Computed values

With PBE0-D3(BJ)/SMD//B3LYP-D4, we obtain for Si–Si bond oxidation by HO2⁻ in water at a Si(OH)F-Si edge site of the H-capped Si10 cage cluster modeling Si(100) (stepwise oxidative pathway, 1 M etchant, 3 added explicit waters) (remark: this method missed its lab check) a G(reactant complex) − G(separated reactants) at 25 °C of -26.1 kJ mol⁻¹, a free energy ΔG of the reaction intermediate referenced to infinitely separated reactants (adduct, 25 °C) of -18.4 kJ mol⁻¹, a G(TS2) − G(separated reactants) for Si–O bond making, Si–Si and O–O bond breaking and H transfer at 25 °C of -11.4 kJ mol⁻¹ and a ΔG of the product complex vs. separated reactants (25 °C) of -518.3 kJ mol⁻¹.
With r²SCAN on r²SCAN+rVV10 geometries, we obtain for a C atom (bonded to 3 H and C) of intact adsorbed BuOH on clean Cu(111) surface (areal coverage of 1.14 per square nanometer) a Bader atomic charge q(C) in the electronic ground state of 0.05 e.
Calculations on gaseous Li(O2CH) (name: (formato)lithium) with CCSD(T)//ωB97X-D3(BJ) (remark: not checked against measurements; more diffuse functions might bind the anion more) yield an adiabatic electron affinity (EA_a) of 0.21 eV and a VDE of the anion of 0.24 eV.
Calculations on an extra Rh atom in organosilicate glass (SiCOH) with one methyl group to each Si (charge 0, mean over cells' lowest sites) with PBEsol on r²SCAN geometries (remark: not checked against measurements; the glass is a bond-switching model) yield an E_sol (ref. bulk Rh) of 3.68 eV and an insertion energy relative to an isolated Rh atom of -2.99 eV.
Calculations on a free-standing (100) slab of monoclinic (P21/c) ZrO2 with 6 cation layers (1 × (O → NH) per face per cell, cell area 28 Å²) with HSE06 on r²SCAN+rVV10 geometries (remark: not checked against measurements; sensitive to the arrangement of H; the k-mesh can miss a band edge) yield an E_vac − E_VBM averaged over both surfaces of 6.80 eV, a χ (mean of both faces) of 1.71 eV and a calculated band gap (counting any surface states) of 5.09 eV.
Calculations on a shorted capacitor of wurtzite Al0.67Sc0.33N (0001) between Al(111) electrodes (8 cation planes thick, ordered alloy with zigzag chains of the rarer cation, fcc Al strained to fit the film, abrupt single-domain model, with 1/3 H added for each outermost cation at its top interface, polarized away from the top interface) with r²SCAN+rVV10 (remark: not checked against measurements) yield an average out-of-plane polar displacement of cations relative to anions in the bulk of 0.50 Å.
With HSE06-D3(BJ)//r²SCAN+rVV10, we obtain for the reaction PH3(g) + H* → PH2* + H2(g) (exchange with a surface group; the two bonds swap partners) at a surface Ge atom next to Ge on H-terminated Si(001)-(2×1) (A = 2.36 nm² per surface cell) (remark: not checked against measurements) a ΔE_ads before reaction (negative if bound) of -0.30 eV, a reaction energy from separated reactants to separated products of -0.38 eV, a reaction energy ΔE, separated reactants → adsorbed products (before desorption) of -0.44 eV and an energy needed to release the adsorbed product into the gas phase of 0.06 eV.
With DFT (PBEsol), we obtain for perovskite SrTiO3 with 1 Ti replaced by Ge in a supercell of 4 formula units (P4/m structure at its equilibrium lattice parameters) (remark: not checked against measurements) a calculated band gap of 2.01 eV.
With B3LYP-D4/C-PCM, we obtain for the first TS on the Si–N cleavage pathway for F⁻ attack on the SiCN model cluster Si(CH3)(NH2)2-NHSiH3 in aqueous solution (3 further explicit waters, etchant at 1 mol/L, associative path; at this point: Si-F forms) a Si(central)–N(leaving) bond length of 1.742 Å, an imaginary frequency magnitude of 127 cm-1, an internuclear distance of the nascent Si–F bond of 2.313 Å and a bond angle between the attacking and departing groups of 80 degrees.
With HSE06 hybrid DFT, we obtain for an O vacancy neighboring the H interstitial in bixbyite In2O3 [Ia-3, No. 206] (net magnetization 1 μB (q = +2), 0 μB (q = +1), metastable geometry for q = +2) (remark: one charge is never the lowest (negative U); the pair isn't bound at some charges) a ΔQ (+2/+1) of 4.83 amu^½ Å and a maximum ionic displacement between the +2 and +1 charge states of 1.69 Å.
Calculations on Pd lattice-matched in-plane to an Ag(111) substrate with RPBE (remark: the same calculation in r2SCAN+rVV10 missed its lab check on wetting; this method wrongly makes the bulk metal magnetic) yield a ΔE_f (ML 1) per atom vs. unstrained bulk metal, negative for wetting of 0.18 eV, a per-atom energy of added monolayer 2 with the unstrained bulk metal as zero of 0.17 eV, a per-atom energy of added monolayer 3 with the unstrained bulk metal as zero of 0.04 eV and a difference in surface energy between the 1 ML-covered and clean substrate, film atoms referenced to the bulk metal of 0.38 J/m2.
With RPBE on rescaled rev-vdW-DF2 geometries, we obtain for one Al atom filling a single Ni vacancy 0.1 Å beneath the Ni/Si-terminated (010) facet of NiSi (lattice parameters b < a < c) (remark: the same calculation in rev-vdW-DF2 missed its lab check on pure metals) an incorporation energy of Al in place of Ni with respect to crystalline Al and ferromagnetic crystalline Ni of 0.52 eV and an E_seg (vs. equivalent site 5.0 Å deep, negative when this site is preferred) of -1.37 eV.